Simulation summary

Ba4OI6 (P63mc) by r2SCAN+rVV10 (remark: without LO-TO splitting) -> highest Γ-point phonon frequency 294 cm^-1
cubic Cr2 F6 O1 V2 (Fd-3m, #227) by r2SCAN+U (remark: has imaginary modes; without LO-TO splitting) -> highest Γ-point phonon frequency 539 cm^-1
orthorhombic B6 O1 (Cmcm, #63) by r2SCAN meta-GGA (remark: without LO-TO splitting) -> highest Γ-point phonon frequency 1152 cm^-1
triclinic C18H10Ca2CuO14 (P-1, #2) by r2SCAN+rVV10 (remark: without LO-TO splitting) -> highest Γ-point phonon frequency 3746 cm^-1